Task: estimate the r2SCAN+rVV10 result for Y(OH)Se·2H2O (Amm2).
Answer: enthalpy of formation -1.5 eV atom⁻¹

Q: What does HSE give for Hf₂Br₃Cl₃ (Pmmn, No. 59)?
A: The calculated band gap Eg is 0.7 eV.